Calculated properties

At the MACE-MPA-0 (machine-learned potential) level, monoclinic Ag2NiSn (Pm) shows a volume of 17.3 Å³/atom.
According to PET-OMat-S (machine-learned potential), tetragonal ordered Zr0.5Ti0.5O2 (I-4m2) (+2% biaxial strain in the (001) plane) has a volume of 13.4 Å³/atom.